Calculated properties

* N on O's site in amorphous InGaZnO4, mean over 11 sites with 1 In + 1 Ga + 1 Zn around the defect's anion, Fermi level at the conduction band minimum, against ½N2 and ½O2: HSE06 (remark: a learned potential made the glass; not checked against measurements, and a related check on crystals missed; a single hole may be bound too weakly) energy of formation for charge state 0 4.67 eV
* gaseous TeH(CF3), name: hydrido(trifluoromethyl)tellurium: ωB97M-V without VV10//ωB97X-D3(BJ) dipole moment μ 1.81 D
* bare Rh(111), adsorbed product of the step O2 → O* + O* (O2 dissociates at its O-O bond), coverage 1.01 per nm²: r2SCAN on r2SCAN+rVV10 geometries (remark: the product may have lower forms) work function after adsorption 5.44 eV
* monoclinic HfO2 in No. 14, molybdenum in an interstitial position, charge -3, spin 1/2, about C1 symmetry, nucleus: Mo with 4 O at 2.10 to 2.23 Å and 6 Hf at 2.55 to 2.75 Å, part of the defect and with the most spin: PBEsol on HSE06 geometries (remark: not checked against measurements; this charge is never the stable one) C_Q(⁹⁵Mo) -7.94 MHz